Ce2AuP2O [C2/m] / optPBE-vdW / calculated band gap 0.0 eV
RhTeBr [C2/m], sheet, 3 layers / HSE06+D3 / calculated smallest direct gap 1.749 eV